According to DFT (r2SCAN), GaZn2LiS4 (space group I-42m) (at a pressure of 5 GPa) has a lowest zone-centre optic mode frequency (negative when imaginary) of 99.63 cm^-1, a mean electronic dielectric constant ε∞ of 5.088, a directionally averaged long-wavelength refractive index of 2.256 and a signed birefringence (nε − nω) of 0.022.